Simulation summary

monoclinic PdNiAuAg (space group Cm), point defect Cu_Pd, 11.1% Cu substitution | DFT-PBE | total spin magnetic moment of the cell: 3.741 μ_B | largest single-site spin moment (m_max): 0.467 μ_B
rhombohedral GaF₃ (space group R-3c), point defect Fe_Ga, sublattice concentration 1/8 | DFT-PBE | total spin magnetic moment of the cell: 5 μ_B | largest single-site spin moment (m_max): 4.160 μ_B
MnFeC2O6 (space group R-3), B substituting for C, 1 in 8 | DFT-PBEsol (remark: not the ground state) | total spin magnetic moment of the cell: 37 μ_B
trigonal Mg₄GeSnO₈ (space group P3m1), point defect Li_Mg (site 2 of 2), sublattice concentration 1/8 | DFT (LDA) | total spin magnetic moment of the cell: 0.999 μ_B | largest single-site spin moment (m_max): 0.190 μ_B
monoclinic SiSe₂ (space group P2₁/c), point defect Cl_Se (site 1 of 4), 6.25% Cl substitution | r2SCAN+D3(BJ) | total spin magnetic moment of the cell: 1 μ_B | largest single-site spin moment (m_max): 0.255 μ_B
thenardite (Na₂SO₄) (space group Fddd), point defect Pt_Na, sublattice concentration 1/8 | DFT-r2SCAN | total spin magnetic moment of the cell: 0.999 μ_B | largest single-site spin moment (m_max): 0.802 μ_B
monoclinic NaMgBO₃ (space group C2/c), point defect Pb_Na, sublattice concentration 1/6 | DFT-r2SCAN | total spin magnetic moment of the cell: 1 μ_B | largest single-site spin moment (m_max): 0.156 μ_B
MgZn7O8 (space group P3m1), neutral Zn vacancy (site 5 of 7), 48-atom cell | DFT-r2SCAN (remark: doubtful: the moment doesn't fit the electron count, so bands are partly filled on this k-mesh) | total spin magnetic moment of the cell: 1.607 μ_B | largest single-site spin moment (m_max): 0.318 μ_B